[DFT (PBEsol)] otherwise H-terminated Si(110), band of the Si-Cl stretch of Cl bonded to Si (mixed with the motion of the slab's own bonds; 2 modes per cell) at the reacting site after the step SiH2Cl2(g) → SiH2Cl* + Cl* (at two bonded surface atoms (bare Si and bare Si)), 1.3 nm² cell (remark: not checked against measurements; the product may have lower forms; rough, from few k-points): integrated IR absorption intensity per cell, summed over both in-plane polarisations = 64 km/mol
[rev-vdW-DF2] dehydrated amorphous SiO2 with strained, exposed Si and a free OH density of 1.4 nm⁻², band of the symmetric C-H stretch of CH3 bonded to Si (3 modes per cell) at the reacting site after the step O-H* + SiMe3(NMe2) → O-SiMe3* + HNMe2, 1.5 nm² cell (remark: not checked against measurements; one small patch, and a learned potential made the glass; the product may have lower forms): out-of-plane IR intensity per cell = 5.3 km/mol